DFT results

TaNb<sub>3</sub>AsSb<sub>3</sub> in #25; r²SCAN; formation energy from the elements: -0.29 eV atom⁻¹
tungsten zirconium tantalum germanide WZrTa<sub>2</sub>Ge<sub>2</sub> in #107; PET-MAD-S 1.6 (machine-learned potential); formation energy from the elements: -0.24 eV atom⁻¹
cadmium mercury zinc telluride CdHg<sub>2</sub>ZnTe<sub>4</sub> in #115; DFT-LDA; formation energy from the elements: -0.24 eV atom⁻¹
ilmenite-type calcium metaplumbate; DFT-LDA; formation energy from the elements: -2.13 eV atom⁻¹